Computed values

## trigonal Hf1 Nb1 O6 Sc1 (P-31c)
GGA-PBEsol results
elastic constant C13: 112.3 GPa
elastic constant C33: 197.0 GPa
elastic constant C44: 90.09 GPa
Poisson's ratio (Hill average): 0.288
longitudinal speed of sound in a polycrystal: 6.758 km/s
transverse speed of sound in a polycrystal: 3.687 km/s

## KNaAg2Te2 (P-3m1)
GGA-PBEsol results
elastic constant C13: 15.60 GPa
elastic constant C33: 18.88 GPa
elastic constant C44: 11.63 GPa
Poisson's ratio (Hill average): 0.270
longitudinal speed of sound in a polycrystal: 2.970 km/s
transverse speed of sound in a polycrystal: 1.668 km/s

## Li2TlBiO4 (I-42m)
GAM results
remark: doubtful: it relaxed to a cell whose proportions differ from the given one's by over 8%
elastic constant C13: 46.32 GPa
elastic constant C33: 34.64 GPa
elastic constant C44: 24.49 GPa
Poisson's ratio (Hill average): 0.357
longitudinal speed of sound in a polycrystal: 3.072 km/s
transverse speed of sound in a polycrystal: 1.447 km/s

## tetragonal In2 Se4 Zn1 (P-42m)
GGA-PBEsol results
elastic constant C13: 30.63 GPa
elastic constant C33: 53.50 GPa
elastic constant C44: 29.22 GPa
Poisson's ratio (Hill average): 0.276
longitudinal speed of sound in a polycrystal: 3.458 km/s
transverse speed of sound in a polycrystal: 1.923 km/s

## NiCuGa2 (I-4m2)
GGA-PBEsol results
elastic constant C13: 103.2 GPa
elastic constant C33: 217.0 GPa
elastic constant C44: 46.32 GPa
Poisson's ratio (Hill average): 0.359
longitudinal speed of sound in a polycrystal: 4.848 km/s
transverse speed of sound in a polycrystal: 2.273 km/s

## MgHgZn2S4 (P-4m2)
HISS results
elastic constant C13: 61.45 GPa
elastic constant C33: 95.52 GPa
elastic constant C44: 37.73 GPa
Poisson's ratio (Hill average): 0.333
longitudinal speed of sound in a polycrystal: 4.835 km/s
transverse speed of sound in a polycrystal: 2.422 km/s

## tetragonal Fe1 In1 Rh2 (P4/mmm)
HSE results
elastic constant C13: 152.3 GPa
elastic constant C33: 251.0 GPa
elastic constant C44: 104.2 GPa
largest spin moment on one atom: 3.746 μB
Poisson's ratio (Hill average): 0.308

## tetragonal Fe2 Pd1 Pt1 (P4/mmm)
HSE results
elastic constant C13: 126.5 GPa
elastic constant C33: 268.3 GPa
elastic constant C44: 72.02 GPa
largest spin moment on one atom: 3.525 μB
Poisson's ratio (Hill average): 0.308
longitudinal speed of sound in a polycrystal: 4.645 km/s

## rhombohedral In1 Na1 S2 (R3m)
GGA-PBEsol results
elastic constant C13: 20.99 GPa
elastic constant C33: 94.36 GPa
elastic constant C44: 12.51 GPa
Poisson's ratio (Hill average): 0.303
longitudinal speed of sound in a polycrystal: 4.527 km/s
transverse speed of sound in a polycrystal: 2.408 km/s

## rhombohedral Mg2 S4 Se1 Zn3 (R3m)
GGA-PBEsol results
elastic constant C13: 42.07 GPa
elastic constant C33: 117.9 GPa
elastic constant C44: 18.49 GPa
Poisson's ratio (Hill average): 0.338
longitudinal speed of sound in a polycrystal: 5.259 km/s
transverse speed of sound in a polycrystal: 2.604 km/s

## rhombohedral Ba1 Cu1 Ga1 Pd1 (R3m)
rev-vdW-DF2 results
elastic constant C13: 26.80 GPa
elastic constant C33: 79.70 GPa
elastic constant C44: 11.57 GPa
Poisson's ratio (Hill average): 0.332
longitudinal speed of sound in a polycrystal: 3.493 km/s
transverse speed of sound in a polycrystal: 1.752 km/s

## rhombohedral In1 O6 Sc1 Zn3 (R3m)
GGA-PBEsol results
elastic constant C13: 93.49 GPa
elastic constant C33: 227.3 GPa
elastic constant C44: 43.85 GPa
Poisson's ratio (Hill average): 0.352
longitudinal speed of sound in a polycrystal: 6.241 km/s
transverse speed of sound in a polycrystal: 2.979 km/s

## hexagonal Al1 Ga1 Te2 (P-6m2)
vdW-DF2 results
elastic constant C13: 7.36 GPa
elastic constant C33: 22.90 GPa
elastic constant C44: 5.56 GPa
Poisson's ratio (Hill average): 0.256

## rhombohedral Cd2 Mg3 S1 Te4 (R3m)
GGA-PBEsol results
elastic constant C13: 28.26 GPa
elastic constant C33: 66.72 GPa
elastic constant C44: 10.32 GPa
Poisson's ratio (Hill average): 0.358
longitudinal speed of sound in a polycrystal: 3.598 km/s
transverse speed of sound in a polycrystal: 1.692 km/s

## LiGaSn2O6 (R3)
GGA-PBEsol results
elastic constant C13: 80.60 GPa
elastic constant C33: 232.0 GPa
elastic constant C44: 80.53 GPa
Poisson's ratio (Hill average): 0.260
longitudinal speed of sound in a polycrystal: 6.392 km/s
transverse speed of sound in a polycrystal: 3.642 km/s

## Hf2InN (R-3m)
GGA-PBEsol results
elastic constant C13: 102.2 GPa
elastic constant C33: 252.9 GPa
elastic constant C44: 76.74 GPa
Drude plasma energy (mean over directions): 4.076 eV
Drude plasma energy (in the basal plane): 4.147 eV
Drude plasma energy (along c): 3.930 eV

## TiSiC2 (P63mc)
GGA-PBEsol results
elastic constant C13: 129.9 GPa
elastic constant C33: 243.5 GPa
elastic constant C44: 54.54 GPa
Poisson's ratio (Hill average): 0.320
longitudinal speed of sound in a polycrystal: 8.959 km/s
transverse speed of sound in a polycrystal: 4.609 km/s

## rhombohedral Se6 Ti2 V1 (R-3)
rVV10 results
elastic constant C13: 20.85 GPa
elastic constant C33: 45.56 GPa
elastic constant C44: 13.85 GPa
largest spin moment on one atom: 1.156 μB
Poisson's ratio (Hill average): 0.263

## hexagonal Al1 K1 Si1 (P6_3/mmc)
GGA-PBEsol results
elastic constant C13: 5.80 GPa
elastic constant C33: 41.12 GPa
elastic constant C44: 13.46 GPa
Poisson's ratio (Hill average): 0.214
longitudinal speed of sound in a polycrystal: 5.981 km/s
transverse speed of sound in a polycrystal: 3.607 km/s

## tetragonal Ru2 V1 Zr1 (P4/mmm)
GGA-PBEsol results
elastic constant C13: 214.3 GPa
elastic constant C33: 240.6 GPa
elastic constant C44: 64.29 GPa
resistivity times mean free path, ρλ (mean over directions): 8.792 10⁻¹⁶ Ω m²
resistivity times mean free path, ρλ (in the basal plane): 9.731 10⁻¹⁶ Ω m²
resistivity times mean free path, ρλ (along c): 7.369 10⁻¹⁶ Ω m²

## tetragonal Al1 In1 Ta2 (I-4m2)
GGA-PBEsol results
elastic constant C13: 103.8 GPa
elastic constant C33: 270.8 GPa
elastic constant C44: 71.10 GPa
Drude plasma energy (mean over directions): 4.275 eV
Drude plasma energy (in the basal plane): 3.494 eV
Drude plasma energy (along c): 5.516 eV

## hexagonal Mn1 Te2 (P6_3/mmc)
rVV10 results
remark: not the ground state
elastic constant C13: 23.53 GPa
elastic constant C33: 42.14 GPa
elastic constant C44: 11.19 GPa
largest spin moment on one atom: 3.309 μB
Poisson's ratio (Hill average): 0.303
measured: Mn1 Te2 (cubic, Pa-3): ordered moment = 5 μB (for Mn, 4.2 K)

## rhombohedral Be1 Cd1 S4 Zn2 (R3m)
GGA-PBEsol results
elastic constant C13: 48.54 GPa
elastic constant C33: 156.0 GPa
elastic constant C44: 25.84 GPa
Poisson's ratio (Hill average): 0.321
longitudinal speed of sound in a polycrystal: 5.307 km/s
transverse speed of sound in a polycrystal: 2.722 km/s

## tetragonal F4 La2 S2 Sr1 (I4/mmm)
GGA-PBEsol results
elastic constant C13: 65.73 GPa
elastic constant C33: 141.2 GPa
elastic constant C44: 47.41 GPa
Poisson's ratio (Hill average): 0.284
longitudinal speed of sound in a polycrystal: 5.405 km/s
transverse speed of sound in a polycrystal: 2.970 km/s